Calculated properties

HISS predicts that the hydrogen interstitial (H_i) in the vicinity of the bixbyite In₂O₃(001)–amorphous Al₂O₃ interface (0.9 Å into the bixbyite In2O3 from interface 1, bonded to 1 O at charge +1, bonded to 1 Al + 1 In at charge -1) (remark: one site in one model; one charge is only metastable; includes a wider rearrangement of the stack; its depth differs with its charge; the same calculation in HSE06 missed its lab check) has an EV-referenced ε(+1/0) of bixbyite In₂O₃ of 7.29 eV and an EV-referenced ε(+1/-1) of bixbyite In₂O₃ of 4.79 eV.